Computed values

Calculations on V_O–F_O in hexagonal GeO2 (charge 0, spin 1/2, about C1 symmetry, nucleus: Ge with 2 O at 1.78 to 1.79 Å, 2.77 Å from the atom with the most spin) with PBEsol on HSE06 geometries (remark: this charge is never the stable one) yield a quadrupole coupling eQVzz/h of ⁷³Ge of -82.9 MHz and a net spin on the atom (in its Voronoi cell) of 0.257 electrons.